First-principles data

* missing N atom near the interface of an Al2O3 film on Al0.25Ga0.75N(0001), 4.0 Å into Al0.25Ga0.75N from interface 1, Ga face (0001) of Al0.25Ga0.75N against Al2O3, site bonded to 2 Al + 2 Ga: TASK (remark: one site in one model; one charge is only metastable; the same calculation in HSE06 missed its lab check) transition level above valence band of Al0.25Ga0.75N (+2/+1) -0.06 eV
* N vacancy near the interface of Si3N4 on the polar faces of Al0.25Ga0.75N, in Al0.25Ga0.75N, 3.3 Å from interface 2 (Al0.25Ga0.75N (000-1), N face, against Si3N4), 1 Al + 3 Ga neighbours: TASK (remark: one site in one model; a metastable level in HSE06; the same calculation in HSE06 missed its lab check) transition level above valence band of Al0.25Ga0.75N (+2/+1) 0.28 eV, transition level above valence band of Al0.25Ga0.75N (+1/0) 2.89 eV, transition level above valence band of Al0.25Ga0.75N (0/-1) 2.40 eV